Relaxed structures from a DFT study of N on S's site at the perfect screw dislocation in ZnS (F-43m)

They can include metastable forms and reference structures, such as a clean host or a free molecule. Learned potentials proposed many of the starting structures, and made any amorphous part.

The defect in the dipole's cell (NS287Zn288, net moment 0.8 μB), relaxed in r2SCAN:
576
Lattice="20.1315 -18.6379 1.9058 19.5898 18.6379 -1.9058 0 0 15.2456" pbc="T T T"
Zn 24.978 6.632 -0.65
Zn 13.946 9.661 -0.679
Zn 27.183 9.742 -0.745
S 24.98 8.967 -0.601
S 13.947 11.982 -0.628
S 22.779 5.846 -0.536
Zn 18.362 6.573 -0.527
S 18.363 8.906 -0.537
Zn 20.559 9.702 -0.511
S 20.55 12.034 -0.397
Zn 16.133 12.774 -0.438
Zn 22.743 12.831 -0.432
S 16.104 15.095 -0.197
S 22.698 15.161 -0.208
Zn 18.277 15.903 -0.14
S 1.877 -0.383 0.165
Zn 37.15 0.343 0.248
Zn 4.056 0.429 0.215
S 34.965 -0.46 0.331
Zn 11.92 -2.743 0.397
S 8.47 -0.347 0.408
S 4.028 2.753 0.443
S 29.599 -3.336 0.52
Zn 32.703 3.406 0.643
Zn 6.218 3.543 0.617
S 6.224 5.872 0.664
Zn 29.619 -5.687 0.807
S 32.7 5.759 0.788
S 30.461 2.709 0.911
Zn 8.431 6.625 0.884
Zn 10.631 9.748 0.947
Zn 28.289 6.617 1.028
Zn 9.794 -5.763 1.127
S 10.655 2.685 1.064
S 12.85 5.786 1.121
S 28.288 8.955 1.135
Zn 10.635 0.357 1.157
S 26.083 5.871 1.246
S 15.056 8.885 1.238
S 7.592 -6.557 1.308
Zn 29.902 0.516 1.336
Zn 12.864 3.449 1.268
Zn 26.091 3.542 1.293
Zn 15.055 6.555 1.282
Zn 23.869 9.732 1.323
S 9.809 -3.429 1.36
S 17.287 2.681 1.444
S 19.474 5.812 1.385
Zn 21.671 6.608 1.373
S 21.671 8.941 1.388
Zn 17.252 9.673 1.366
Zn 31.7 -2.686 1.505
N 28.141 -0.205 1.5
S 23.893 2.748 1.463
Zn 19.482 3.48 1.491
S 17.247 12.002 1.463
S 23.862 12.066 1.452
Zn 19.436 12.801 1.521
Zn 5.291 -2.664 1.633
S 15.132 -0.457 1.568
Zn 28.091 -2.105 1.691
S 21.735 -0.384 1.735
Zn 17.32 0.351 1.655
Zn 23.92 0.416 1.686
S 19.395 15.128 1.743
Zn 21.577 15.935 1.727
S 19.657 -3.512 2.053
Zn 15.256 -2.763 2.071
Zn 21.842 -2.701 2.071
S 5.167 -0.357 2.102
S 38.293 -0.417 2.119
Zn 0.755 0.391 2.091
S 26.245 -3.402 2.152
Zn 19.739 -15.158 2.32
S 17.516 -6.64 2.345
Zn 19.706 -5.839 2.284
S 13.085 -3.556 2.309
Zn 33.764 0.318 2.261
Zn 7.337 0.452 2.316
S 17.547 -15.96 2.37
S 19.741 -12.824 2.428
Zn 21.936 -12.022 2.439
S 21.946 -9.688 2.422
Zn 17.519 -8.972 2.445
S 24.152 -6.547 2.354
Zn 15.312 -12.097 2.532
Zn 24.143 -8.884 2.49
Zn 26.365 -5.747 2.464
S 31.56 -0.488 2.519
S 33.813 2.653 2.523
S 7.333 2.771 2.534
S 15.322 -9.761 2.579
Zn 13.106 -5.873 2.552
S 28.562 -9.678 2.677
S 30.756 -6.558 2.733
Zn 31.611 6.582 2.721
S 9.539 5.821 2.818
Zn 10.903 -8.919 2.865
Zn 9.536 3.486 2.924
Zn 29.371 3.546 2.85
S 29.394 5.862 2.924
S 11.737 8.922 2.882
S 10.903 -6.582 2.987
Zn 11.745 6.588 2.997
Zn 32.958 -5.825 3.15
Zn 13.941 9.676 3.122
Zn 27.183 9.744 3.069
Zn 6.472 -5.786 3.246
S 11.808 -0.518 3.214
Zn 27.259 0.38 3.161
S 13.97 2.654 3.206
S 27.197 2.75 3.176
S 16.164 5.78 3.203
Zn 24.979 6.633 3.169
S 24.98 8.967 3.214
S 13.941 12.003 3.164
Zn 16.169 3.446 3.328
S 22.779 5.848 3.277
Zn 18.362 6.574 3.283
S 18.363 8.907 3.273
Zn 20.558 9.703 3.301
S 32.949 -3.515 3.376
Zn 8.591 -2.619 3.421
Zn 13.985 0.312 3.425
S 20.594 2.718 3.411
Zn 22.788 3.515 3.363
S 20.55 12.035 3.414
Zn 16.131 12.781 3.367
Zn 22.743 12.831 3.379
S 6.423 -3.448 3.49
Zn 35.113 -2.75 3.624
S 18.444 -0.416 3.592
S 25.047 -0.334 3.599
Zn 20.631 0.391 3.622
S 16.102 15.106 3.606
S 22.699 15.161 3.602
Zn 18.28 15.906 3.669
Zn 18.55 -2.734 3.938
S 16.37 -3.542 3.996
S 22.972 -3.469 3.998
Zn 25.156 -2.629 4.047
S 1.877 -0.384 3.97
Zn 4.056 0.427 4.024
Zn 37.145 0.352 4.046
S 34.95 -0.443 4.117
S 20.857 -15.919 4.212
S 20.825 -6.599 4.201
Zn 16.409 -5.866 4.246
Zn 23.02 -5.797 4.235
Zn 11.92 -2.742 4.208
S 8.471 -0.348 4.218
Zn 16.424 -15.197 4.294
Zn 23.046 -15.117 4.257
S 23.048 -12.786 4.347
Zn 18.625 -12.065 4.339
S 18.633 -9.731 4.348
Zn 20.828 -8.932 4.32
S 4.027 2.751 4.253
S 16.427 -12.86 4.422
S 25.254 -9.661 4.41
S 14.219 -6.65 4.446
S 27.476 -6.541 4.4
Zn 6.216 3.539 4.427
Zn 25.244 -11.994 4.461
Zn 14.219 -8.979 4.498
S 29.794 -3.487 4.451
Zn 32.706 3.444 4.464
S 6.22 5.867 4.475
Zn 27.458 -8.876 4.554
Zn 30.463 0.327 4.626
S 32.708 5.785 4.603
S 12.012 -9.718 4.74
Zn 29.702 -5.758 4.655
S 30.504 2.678 4.681
Zn 8.428 6.614 4.695
Zn 10.639 9.692 4.779
Zn 9.794 -5.763 4.939
S 10.655 2.684 4.875
S 12.849 5.785 4.932
Zn 28.283 6.628 4.86
Zn 10.636 0.356 4.968
S 15.053 8.888 5.04
S 28.287 8.961 4.953
S 7.591 -6.555 5.121
Zn 12.864 3.448 5.079
Zn 26.096 3.509 5.094
S 26.086 5.85 5.057
Zn 15.053 6.557 5.09
Zn 23.867 9.733 5.137
S 9.809 -3.429 5.172
S 28.294 -0.379 5.234
S 19.472 5.814 5.197
Zn 21.669 6.609 5.185
S 21.669 8.942 5.201
Zn 17.25 9.675 5.174
S 17.287 2.683 5.256
S 23.894 2.751 5.275
Zn 19.481 3.482 5.303
S 17.245 12.005 5.268
S 23.86 12.067 5.266
Zn 19.435 12.803 5.331
Zn 31.791 -2.81 5.376
Zn 5.292 -2.664 5.444
S 15.132 -0.455 5.38
S 21.752 -0.38 5.546
Zn 17.319 0.353 5.468
Zn 23.942 0.427 5.491
Zn 21.58 15.936 5.537
S 19.397 15.13 5.551
S 19.667 -3.507 5.862
Zn 15.256 -2.761 5.883
Zn 21.854 -2.699 5.876
S 5.169 -0.358 5.911
S 38.294 -0.413 5.915
Zn 0.758 0.391 5.896
S 26.284 -3.446 5.997
Zn 28.47 -2.643 6.047
Zn 19.74 -15.157 6.13
Zn 19.711 -5.835 6.093
S 13.085 -3.555 6.12
Zn 33.83 0.313 6.097
Zn 7.338 0.45 6.126
S 17.546 -15.955 6.178
S 19.739 -12.824 6.238
Zn 21.934 -12.026 6.25
S 21.941 -9.693 6.232
S 17.52 -6.635 6.155
S 24.137 -6.566 6.161
Zn 15.322 -12.086 6.345
Zn 17.524 -8.966 6.256
Zn 24.139 -8.898 6.299
Zn 26.342 -5.778 6.266
S 31.67 -0.527 6.35
S 33.826 2.656 6.331
S 7.332 2.768 6.345
S 15.327 -9.752 6.39
Zn 13.107 -5.872 6.364
S 28.559 -9.691 6.488
Zn 31.604 6.581 6.537
S 30.786 -6.626 6.588
Zn 29.401 3.481 6.628
S 9.537 5.816 6.631
Zn 10.904 -8.919 6.678
Zn 9.535 3.482 6.737
S 29.4 5.819 6.725
S 11.744 8.899 6.713
S 10.904 -6.582 6.798
Zn 11.746 6.569 6.818
Zn 13.95 9.648 6.941
Zn 27.182 9.745 6.886
Zn 32.977 -5.883 6.986
S 11.807 -0.517 7.026
S 13.968 2.655 7.019
S 27.203 2.747 6.995
S 16.161 5.783 7.014
Zn 24.981 6.626 6.975
S 24.98 8.962 7.024
S 13.959 11.97 6.994
Zn 6.471 -5.786 7.059
Zn 16.167 3.448 7.139
S 22.78 5.846 7.089
Zn 18.359 6.577 7.095
S 18.358 8.91 7.085
Zn 20.554 9.705 7.113
S 32.981 -3.572 7.243
Zn 8.588 -2.62 7.234
Zn 13.984 0.313 7.237
Zn 27.229 0.417 7.173
S 20.595 2.717 7.221
Zn 22.789 3.515 7.178
S 20.545 12.037 7.227
Zn 16.142 12.769 7.185
Zn 22.739 12.833 7.193
S 6.42 -3.448 7.304
S 18.449 -0.415 7.402
S 25.041 -0.36 7.415
Zn 20.638 0.389 7.431
S 16.121 15.09 7.427
S 22.694 15.163 7.418
Zn 35.138 -2.76 7.45
Zn 18.293 15.904 7.484
Zn 18.553 -2.734 7.746
S 16.372 -3.541 7.805
S 22.972 -3.475 7.809
S 1.882 -0.382 7.776
Zn 4.06 0.428 7.834
Zn 25.164 -2.667 7.863
S 35.003 -0.456 7.938
Zn 37.182 0.355 7.859
S 20.857 -15.919 8.022
S 20.822 -6.6 8.012
Zn 23.017 -5.803 8.044
Zn 11.919 -2.742 8.019
S 8.469 -0.348 8.031
Zn 16.432 -15.191 8.109
Zn 23.047 -15.119 8.068
Zn 20.829 -8.932 8.131
Zn 16.409 -5.866 8.057
S 4.028 2.752 8.064
S 16.433 -12.855 8.235
S 23.046 -12.788 8.158
Zn 18.629 -12.063 8.151
S 18.633 -9.729 8.16
S 25.25 -9.667 8.221
S 27.457 -6.555 8.21
S 29.684 -3.442 8.181
Zn 6.218 3.54 8.239
Zn 25.243 -11.998 8.272
Zn 14.218 -8.979 8.31
S 14.219 -6.65 8.258
Zn 32.721 3.443 8.273
S 6.221 5.867 8.287
Zn 27.456 -8.89 8.365
Zn 29.667 -5.76 8.419
Zn 30.509 0.346 8.367
S 32.711 5.784 8.414
S 30.516 2.681 8.489
Zn 8.429 6.615 8.507
S 12.01 -9.72 8.553
Zn 10.631 9.714 8.581
S 10.653 2.683 8.689
Zn 28.294 6.608 8.66
Zn 9.794 -5.763 8.751
Zn 10.634 0.355 8.78
S 12.849 5.782 8.754
S 28.289 8.946 8.761
S 7.591 -6.555 8.934
Zn 12.863 3.445 8.895
Zn 26.096 3.518 8.914
S 26.089 5.852 8.868
Zn 15.054 6.551 8.907
S 15.055 8.88 8.865
Zn 23.867 9.73 8.945
S 9.808 -3.429 8.983
S 19.472 5.813 9.006
Zn 21.669 6.609 8.996
S 21.668 8.942 9.01
Zn 17.25 9.672 8.992
Zn 31.779 -2.741 9.129
S 28.336 -0.353 9.121
S 17.286 2.683 9.066
S 23.899 2.744 9.086
Zn 19.48 3.481 9.113
S 17.243 12.001 9.093
S 23.86 12.065 9.075
Zn 19.431 12.802 9.148
S 15.132 -0.455 9.191
Zn 5.288 -2.664 9.258
Zn 17.32 0.353 9.277
Zn 23.944 0.419 9.311
S 21.754 -0.382 9.358
S 19.389 15.129 9.377
Zn 21.572 15.937 9.355
S 19.665 -3.508 9.672
Zn 15.255 -2.762 9.691
Zn 21.851 -2.702 9.684
S 5.166 -0.356 9.725
S 38.322 -0.416 9.726
Zn 0.778 0.394 9.707
S 26.282 -3.448 9.82
Zn 19.746 -15.155 9.943
Zn 19.709 -5.836 9.904
S 13.083 -3.556 9.93
Zn 28.464 -2.631 9.916
Zn 33.846 0.299 9.895
Zn 7.336 0.452 9.94
S 17.555 -15.953 9.991
S 21.94 -9.693 10.044
S 17.518 -6.635 9.967
S 24.132 -6.568 9.973
S 19.742 -12.822 10.05
Zn 21.936 -12.026 10.062
Zn 17.523 -8.966 10.068
Zn 24.137 -8.9 10.109
Zn 26.335 -5.781 10.079
S 31.683 -0.531 10.105
S 33.829 2.647 10.143
Zn 15.324 -12.085 10.158
S 15.327 -9.751 10.202
Zn 13.106 -5.873 10.175
S 7.332 2.77 10.158
S 28.558 -9.689 10.301
Zn 31.606 6.576 10.349
S 30.766 -6.596 10.372
Zn 29.406 3.471 10.443
S 9.537 5.821 10.444
Zn 10.902 -8.921 10.49
Zn 9.536 3.486 10.549
S 29.402 5.812 10.535
S 11.732 8.924 10.526
S 10.903 -6.584 10.61
Zn 11.741 6.588 10.63
Zn 27.184 9.739 10.693
Zn 32.971 -5.891 10.789
S 11.807 -0.519 10.838
S 13.97 2.652 10.832
S 27.202 2.755 10.816
S 16.164 5.778 10.829
Zn 24.981 6.625 10.787
S 24.98 8.961 10.834
Zn 13.944 9.657 10.757
S 13.938 11.981 10.813
Zn 6.47 -5.786 10.871
S 22.78 5.844 10.898
Zn 18.361 6.573 10.907
S 18.362 8.905 10.898
Zn 20.557 9.703 10.924
S 32.972 -3.584 11.004
Zn 8.589 -2.62 11.045
Zn 13.984 0.31 11.048
S 20.594 2.717 11.03
Zn 16.169 3.444 10.952
Zn 22.788 3.512 10.987
S 20.549 12.034 11.038
Zn 16.126 12.773 11.003
Zn 22.741 12.832 11.002
S 6.42 -3.448 11.115
Zn 27.239 0.432 11.063
S 18.448 -0.415 11.213
S 25.049 -0.358 11.236
Zn 20.639 0.389 11.243
S 22.697 15.162 11.228
Zn 35.132 -2.768 11.253
S 16.083 15.094 11.257
Zn 18.262 15.902 11.305
S 16.367 -3.543 11.615
S 22.964 -3.475 11.619
Zn 18.545 -2.735 11.553
S 1.879 -0.382 11.599
Zn 25.153 -2.666 11.678
S 35.039 -0.464 11.723
Zn 4.057 0.428 11.65
Zn 37.205 0.355 11.662
S 20.863 -15.917 11.835
S 20.819 -6.602 11.824
Zn 11.919 -2.743 11.831
S 8.469 -0.348 11.843
Zn 16.433 -15.196 11.922
Zn 23.051 -15.116 11.881
Zn 20.827 -8.934 11.943
Zn 16.408 -5.867 11.869
Zn 23.013 -5.803 11.856
S 29.676 -3.431 11.937
S 4.029 2.753 11.878
S 16.433 -12.858 12.046
S 23.048 -12.786 11.97
Zn 18.628 -12.064 11.963
S 18.632 -9.73 11.972
S 25.248 -9.667 12.033
S 27.448 -6.556 12.022
Zn 25.244 -11.998 12.085
Zn 14.217 -8.981 12.122
S 14.217 -6.651 12.069
Zn 32.721 3.435 12.087
Zn 6.218 3.543 12.052
S 6.222 5.872 12.1
Zn 27.452 -8.89 12.178
Zn 29.649 -5.751 12.217
Zn 30.524 0.341 12.234
S 32.711 5.777 12.226
S 30.514 2.676 12.312
Zn 8.43 6.622 12.32
S 12.01 -9.723 12.365
Zn 10.621 9.75 12.395
S 10.654 2.684 12.5
Zn 28.292 6.606 12.468
Zn 9.794 -5.765 12.562
Zn 10.635 0.356 12.591
S 12.85 5.786 12.56
S 28.289 8.945 12.571
S 7.591 -6.56 12.743
Zn 12.864 3.449 12.705
Zn 26.089 3.517 12.735
S 26.086 5.853 12.68
Zn 15.055 6.553 12.718
S 15.056 8.883 12.674
S 9.808 -3.431 12.794
S 19.473 5.811 12.819
Zn 21.67 6.607 12.806
S 21.67 8.94 12.822
Zn 17.252 9.672 12.802
Zn 23.868 9.732 12.755
Zn 31.845 -2.729 12.88
S 17.287 2.681 12.878
S 23.891 2.745 12.896
Zn 19.482 3.48 12.925
S 17.246 12 12.899
S 23.861 12.066 12.885
S 15.131 -0.457 13.002
S 28.344 -0.304 13.009
Zn 19.434 12.801 12.957
Zn 5.29 -2.663 13.069
Zn 17.319 0.351 13.088
Zn 23.954 0.421 13.134
S 21.756 -0.379 13.17
S 19.393 15.127 13.18
Zn 21.575 15.936 13.163
S 19.65 -3.511 13.48
Zn 15.255 -2.764 13.505
Zn 21.829 -2.699 13.484
S 5.167 -0.356 13.538
Zn 0.759 0.389 13.529
S 26.282 -3.436 13.627
S 38.297 -0.417 13.558
Zn 19.707 -5.838 13.717
S 13.084 -3.557 13.743
Zn 28.465 -2.58 13.656
Zn 33.855 0.263 13.66
S 17.557 -15.954 13.804
Zn 19.746 -15.154 13.755
S 17.516 -6.638 13.779
S 24.13 -6.565 13.785
S 31.762 -0.627 13.832
Zn 7.337 0.453 13.751
S 19.742 -12.822 13.862
Zn 21.937 -12.025 13.874
S 21.94 -9.692 13.856
Zn 17.522 -8.969 13.88
Zn 24.138 -8.897 13.922
Zn 26.329 -5.767 13.888
Zn 15.323 -12.089 13.969
S 15.325 -9.755 14.014
Zn 13.105 -5.874 13.987
S 33.822 2.622 13.953
S 7.333 2.771 13.969
S 28.556 -9.68 14.114
S 30.735 -6.55 14.194
Zn 31.602 6.572 14.158
Zn 10.902 -8.923 14.301
Zn 29.367 3.467 14.257
S 9.539 5.823 14.254
S 29.397 5.811 14.346
S 11.736 8.926 14.322
S 10.902 -6.586 14.421
Zn 9.536 3.488 14.36
Zn 11.742 6.591 14.436
Zn 32.953 -5.874 14.614
S 11.807 -0.518 14.649
S 13.971 2.653 14.641
S 27.181 2.741 14.632
S 16.165 5.779 14.639
Zn 6.472 -5.786 14.68
S 20.593 2.716 14.843
Zn 16.169 3.445 14.763
Zn 22.788 3.513 14.801
S 32.907 -3.577 14.868
S 6.422 -3.448 14.925
Zn 8.59 -2.619 14.855
Zn 13.985 0.311 14.859
S 18.444 -0.418 15.023
Zn 20.631 0.388 15.05
Zn 35.069 -2.773 15.09
S 25.049 -0.354 15.056
Zn 27.291 0.415 15.08
S 16.368 -3.544 15.429
S 22.923 -3.485 15.42
Zn 18.548 -2.736 15.37
Zn 25.083 -2.662 15.456
S 20.859 -15.919 15.648
S 20.818 -6.606 15.637
Zn 16.42 -15.203 15.732
Zn 23.048 -15.117 15.693
Zn 16.407 -5.869 15.681
Zn 23.013 -5.81 15.673
S 23.048 -12.785 15.782
Zn 18.624 -12.068 15.775
S 18.631 -9.734 15.784
S 25.25 -9.659 15.846
Zn 20.826 -8.937 15.756
S 27.445 -6.54 15.83
S 16.429 -12.865 15.858
Zn 25.244 -11.992 15.897
Zn 14.215 -8.983 15.933
S 14.216 -6.654 15.881
Zn 27.455 -8.88 15.993
S 12.008 -9.727 16.176
